Compound; Symmetry; Case; measured; Functional; Calculated electronic band gap [eV]
CsKAuP; P21/m; at 2 GPa; -; hybrid DFT (HSE06); 1.38
ZnAg2Au; P4/mmm; at the lattice parameters of AuCu2Zn; -; hybrid DFT (HSE06); 0.00
SnSc3O; Pm-3m; at the lattice parameters of La3SnO; -; AM05; 0.00
VAg3Te4; P-43m; -; -; rev-vdW-DF2; 0.45
rock-salt lithium hydride; -; -; -; optB88-vdW; 3.46
AlZnMgCa; F-43m; under 4.5 GPa pressure; -; DFT (LDA); 0.00
α-zinc pyrovanadate; C2/c; uniaxial strain ε = -0.5% along [001]; -; r2SCAN0; 5.28
Zn6S2TeSe3; P1; uniaxial strain ε = -1.5% along [001]; -; hybrid DFT (HSE06); 2.47
Sr2AsCl; R-3m; -; -; r2SCAN+rVV10; 1.57
Ba2SrMnReO8; R3m; -; -; DFT (r2SCAN); 0.00
AlYN2; P3m1; +3% strain along the [1-100] axis, no transverse cell relaxation; -; GW (G₀W₀@r2SCAN); 2.69
aluminum niobate; P2/c; +1% equibiaxial strain in (100); -; hybrid DFT (HSE06); 4.67
BiGaTeSe; Cm; -; -; optB86b-vdW; 0.23
wurtzite silicon carbide; -; +1.5% equibiaxial strain in (11-20); unstrained SiC (2H, P63mc): band gap 3.3 eV (indirect); DFT (LDA); 2.07
YGeS; P4/nmm; -; -; HSEsol; 0.00
Nb3ZrC2N2; P3m1; -; -; hybrid DFT (HSE06); 0.00
ZnLaAs; Cmcm; -; -; DFT (LDA); 0.00
Cd2SeTe; P3m1; -; -; hybrid DFT (HSE06); 0.99
HfZrNi4B4; Cmmm; +3.6% shear strain between [001] and [010]; -; DFT (LDA); 0.00
ZnPt2Y3; P4/mmm; at the lattice parameters of Y3Co2Zn; -; hybrid DFT (HSE06); 0.00
Lu3TaO7; C2221; on the lattice of La3TaO7; -; hybrid DFT (HSE06); 5.07
HgLi2Br4; I-42m; under 1.5 GPa pressure; -; M06; 4.19
SnSb2Te4; R-3m; uniaxial strain ε = -1.5% along [1-100]; -; hybrid DFT (HSE06); 0.53
CaCo2Si2; I4/mmm; +3% uniaxial strain along [110]; -; DFT (LDA); 0.00
In4NAs3; P3m1; under 4.5 GPa pressure; -; hybrid DFT (HSE06); 0.00
Sn3CdTe4; P4/mmm; -; Sn3CdTe4 (rock salt, Fm-3m): optical gap 0.8 eV (film, 298 K, direct, approximate, optical transmission); r2SCAN+SOC; 0.00
Ag3Cu5; Amm2; -; -; DFT (PBEsol); 0.00
In2Al2PAsSb2; Fmm2; uniaxial strain ε = +2% along [100]; -; hybrid DFT (HSE06); 0.97
AgIn4LaS8; R3m; -; -; DFT (r2SCAN); 0.39
Li2SrSiTe4; I-42m; +0.8% equibiaxial strain in (001); -; DFT (r2SCAN); 0.97
indium disilicate; P21/c; -; -; hybrid DFT (HSE06); 4.66
ScAlN2; P3m1; -; -; DFT (PBEsol); 3.22